Calculated properties

Task: estimate the rVV10 result for C18H10Cl2O2S2 (P-1).
Answer: hole mass (harmonic mean over directions) 5.541 m_e

Task: estimate the r²SCAN+D3(BJ) result for InGaSSe (P63mc).
Answer: hole mass (harmonic mean over directions) 0.358 m_e

Task: estimate the SCC-DFTB+LJ (tight binding) result for C28H22O2S4 (P21/c).
Answer: hole mass (harmonic mean over directions) 4.194 m_e

Task: estimate the r²SCAN+D3(BJ) result for C6H18B3Cl6N3Ge3 (R3c) (remark: doubtful).
Answer: hole mass (harmonic mean over directions) 6.037 m_e

Q: What does r²SCAN+rVV10 give for CdInBr3 (Pnma)?
A: The hole mass (harmonic mean over directions) is 2.508 m_e.

Q: What does PBEsol give for MgSbF5 (Immm) (remark: doubtful)?
A: The hole mass (harmonic mean over directions) is 1.939 m_e.

Task: estimate the rSCAN result for KBaP (F-43m) (+2.4% biaxial strain in the (110) plane, other dimensions held) (remark: doubtful).
Answer: hole mass (harmonic mean over directions) 1.439 m_e

Q: What does PBEsol give for MgAl2S4 (R-3m)?
A: The hole mass (harmonic mean over directions) is 0.916 m_e.

Task: estimate the LMBJ result for Li7TaO6 (R3) (+3% shear strain between [11-20] and [1-100]) (remark: doubtful).
Answer: hole mass (harmonic mean over directions) 1.924 m_e

Q: What does r2SCAN give for ordered Sc0.6Ga0.4N (I-4m2) (-1.2% biaxial strain in the (001) plane)?
A: The hole mass (harmonic mean over directions) is 1.004 m_e, the energy relative to the unstrained cell is 2.283 meV/atom and the mean in-plane stress, positive in tension is -2.319 GPa.

Q: What does r²SCAN+rVV10 give for GeAs4STe6 (P-3m1)?
A: The hole mass (harmonic mean over directions) is 0.226 m_e.

Task: estimate the vdW-DF-cx result for Hg2Zn5Te7 (I-4m2).
Answer: hole mass (harmonic mean over directions) 0.138 m_e

Task: estimate the PBEsol result for Bi12HfO20 (I23).
Answer: hole mass (harmonic mean over directions) 0.877 m_e

Q: What does rVV10 give for C10H8As3O6V (C2) (remark: doubtful)?
A: The hole mass (harmonic mean over directions) is 4.228 m_e.

Q: What does r²SCAN+D3(BJ) give for As2S2Se (R-3m) (+0.75% biaxial strain in the (0001) plane)?
A: The hole mass (harmonic mean over directions) is 0.453 m_e, the energy relative to the unstrained cell is 1.039 meV/atom and the mean in-plane stress, positive in tension is 1.078 GPa.

Task: estimate the PBEsol result for zircon-type YVO4 (+2% biaxial strain in the (100) plane).
Answer: hole mass (harmonic mean over directions) 4.299 m_e, energy relative to the unstrained cell 9.687 meV/atom and mean in-plane stress, positive in tension 5.872 GPa

Q: What does PBEsol give for Ca2UAs2O10 (C2/m) (remark: doubtful)?
A: The hole mass (harmonic mean over directions) is 3.054 m_e.

Task: estimate the GLLB-SC result for a nanosheet of PbFBr (on the lattice of PbFI).
Answer: hole mass (harmonic mean over directions) 1.108 m_e

Q: What does rev-vdW-DF2 give for HP1-SiS2 (+2.4% shear strain between [010] and [100])?
A: The hole mass (harmonic mean over directions) is 1.382 m_e, the energy relative to the unstrained cell is 0.479 meV/atom and the shear stress is 0.284 GPa.

Q: What does PBEsol give for ordered Sr2Mg0.5Zn0.5Sb2 (Cm) (-0.75% biaxial strain in the (001) plane)?
A: The hole mass (harmonic mean over directions) is 0.258 m_e, the energy relative to the unstrained cell is 0.747 meV/atom and the mean in-plane stress, positive in tension is -0.477 GPa.

Q: What does rVV10 give for C22H18O2 (P-1) (at 3 GPa) (remark: doubtful)?
A: The hole mass (harmonic mean over directions) is 3.269 m_e.

Q: What does LDA give for GeCl3F3Si (C2/m) (at 1 GPa)?
A: The hole mass (harmonic mean over directions) is 1.566 m_e.

Task: estimate the LDA result for C8H4N2S2 (P21/c) (at 6 GPa).
Answer: hole mass (harmonic mean over directions) 1.621 m_e

Q: What does LDA give for InAlS3 (P63/mmc)?
A: The hole mass (harmonic mean over directions) is 0.764 m_e.